{"formula": "HfRb2Cl6", "sg": "#148", "xc": "GGA-PBEsol", "static relative permittivity": 8.7}
{"formula": "ZrNiCuAl", "sg": "F-43m", "case": "-0.75% biaxial strain in the (001) plane", "xc": "GGA-PBEsol", "average volume per atom [Å³ per atom]": 14.2}
{"formula": "RuCa2N2", "sg": "#139", "xc": "LDA", "remark": "doubtful", "DOS within ~0.2 eV of EF [states/eV per atom]": 0.546}
{"formula": "GaAsSSe3", "sg": "#1", "xc": "LDA", "remark": "doubtful: it relaxed to a cell whose proportions differ from the given one's by over 8%", "ΔHf [eV atom⁻¹]": -0.20}
{"formula": "FePt2Ir", "sg": "#47", "xc": "HSE06", "remark": "not the ground state", "magnetic moment [Bohr magnetons per atom]": 1.39}
{"formula": "Al3Ni", "sg": "#47", "xc": "r²SCAN", "remark": "without LO-TO splitting", "highest-frequency Γ mode without LO–TO splitting [1/cm]": 396}
{"formula": "BaNiPF", "sg": "P4/nmm", "case": "+1.6% biaxial strain in the (001) plane", "xc": "HSE06", "DOS within ~0.2 eV of EF [states/eV per atom]": 0.276}
{"formula": "AlYN2", "sg": "#156", "case": "under biaxial strain of -1% in the (10-10) plane", "xc": "GGA-PBEsol", "remark": "without LO-TO splitting", "highest-frequency Γ mode without LO–TO splitting [1/cm]": 712}
{"formula": "SnLi2Rb2O4", "sg": "#12", "xc": "TASK", "average electron effective mass [m0]": 0.55}
{"formula": "CaKBr3", "sg": "#63", "case": "under biaxial strain of -0.75% in the (001) plane", "xc": "r²SCAN", "remark": "without LO-TO splitting", "highest-frequency Γ mode without LO–TO splitting [1/cm]": 219}
{"formula": "CdMg3S4", "sg": "#115", "xc": "r²SCAN", "calculated Eg^dir [eV]": 3.167}
{"formula": "Ba3Sr3B2P2O6", "sg": "P-6m2", "xc": "r²SCAN+D3(BJ)", "average high-frequency dielectric constant": 4.571, "long-wavelength index of refraction (isotropic average)": 2.138, "ne − no": -0.056}
{"formula": "AuIrHf4", "sg": "#123", "case": "[001] axis strained by +3%, remaining dimensions unchanged", "xc": "HSE06", "DOS within ~0.2 eV of EF [states/eV per atom]": 0.344, "strain energy per atom [meV per atom]": 10.00, "uniaxial tensile stress (negative in compression) [GPa]": 5.649}
{"formula": "HgMgS2", "sg": "#166", "case": "under biaxial strain of -0.5% in the (0001) plane", "xc": "GGA-PBEsol", "static relative permittivity": 8.6}
{"formula": "In2CaTe4", "sg": "#82", "xc": "GGA-PBEsol", "remark": "without LO-TO splitting", "highest-frequency Γ mode without LO–TO splitting [1/cm]": 178}
{"formula": "AlMg2Li3Y3La3", "sg": "#44", "xc": "MACE-MPA-0 (machine-learned potential)", "remark": "without LO-TO splitting", "highest-frequency Γ mode without LO–TO splitting [1/cm]": 246}
{"formula": "AlLaSn", "sg": "I4/mmm", "xc": "AM05", "remark": "doubtful: the average over energy may be far from the value at the Fermi level itself, and can even change the other way", "DOS within ~0.2 eV of EF [states/eV per atom]": 0.620}
{"formula": "Hf3Se2", "sg": "#139", "case": "[110] axis strained by +1.5%, remaining dimensions unchanged", "xc": "LDA", "DOS within ~0.2 eV of EF [states/eV per atom]": 0.349, "strain energy per atom [meV per atom]": 3.996, "uniaxial tensile stress (negative in compression) [GPa]": 4.147}
{"formula": "MgZn3S2Se2", "sg": "Pm", "xc": "HSE06", "softest optical mode frequency at q = 0 (negative if unstable) [1/cm]": 58.91}
{"formula": "Li2YSbTe3Se", "sg": "Pm", "xc": "PET-OMAD-S (machine-learned potential)", "bulk modulus B0 [GPa]": 35}
{"formula": "YSc2", "sg": "#139", "xc": "r²SCAN", "remark": "doubtful", "phonon resistivity ρph perpendicular to c at T = 300 K [micro-ohm cm]": 85.61, "phonon-induced electrical resistivity in the c direction at 300 K [micro-ohm cm]": 141.1, "electron-phonon interaction constant lambda": 0.958, "mean free path of electrons at 300 K [nm]": 1.286}
{"formula": "GeSi6C", "sg": "#156", "xc": "GGA-PBEsol", "remark": "without LO-TO splitting", "highest-frequency Γ mode without LO–TO splitting [1/cm]": 708}
{"formula": "Cd2HfSnO6", "sg": "R3", "case": "-3% biaxial strain in the (0001) plane", "xc": "TM", "average volume per atom [Å³ per atom]": 12.3}
{"formula": "r-BN", "sg": "R3m", "case": "at 1 GPa", "xc": "r²SCAN+rVV10", "ΔV/V [%]": -2.292}
{"formula": "Ag2InGaO4", "sg": "P-6m2", "xc": "HISS", "calculated bandgap energy [eV]": 2.56}
{"formula": "Al2InN3", "sg": "#119", "case": "[110] axis strained uniaxially by -1.5%", "xc": "DD-r²SCANH", "calculated Eg^dir [eV]": 3.415}
{"formula": "AuCs2As", "sg": "#63", "xc": "r²SCAN", "softest optical mode frequency at q = 0 (negative if unstable) [1/cm]": 31.34, "Tr(κL)/3 at 300 K [W m⁻¹ K⁻¹]": 0.516, "κl,avg (300 K, no isotope scattering) [W m⁻¹ K⁻¹]": 0.516}
{"formula": "InTi2Hf3", "sg": "#65", "xc": "BLYP", "remark": "doubtful: it includes the strain energy of another functional's geometry", "ΔHf [eV atom⁻¹]": -0.01}
{"formula": "AlIn3P4", "sg": "P-43m", "case": "-2% uniaxial strain along [111]", "xc": "GGA-PBEsol", "softest optical mode frequency at q = 0 (negative if unstable) [1/cm]": 62.58}
{"formula": "VNbZrN3", "sg": "#182", "xc": "GGA-PBEsol", "c13 [GPa]": 172.3, "c33 [GPa]": 666.3, "c44 [GPa]": 195.2, "largest local magnetic moment (spin contribution) [Bohr magnetons]": 0.180, "Poisson's ratio (Voigt–Reuss–Hill average)": 0.262, "longitudinal wave velocity of the polycrystalline aggregate [km s⁻¹]": 8.323}
{"formula": "GaSc2YN4", "sg": "#65", "case": "under biaxial strain of -2.4% in the (001) plane, other dimensions fixed", "xc": "GGA-PBEsol", "remark": "without LO-TO splitting", "highest-frequency Γ mode without LO–TO splitting [1/cm]": 647}
{"formula": "Cd3MgTe4", "sg": "#25", "xc": "GGA-PBEsol", "ΔHf [eV atom⁻¹]": -0.49}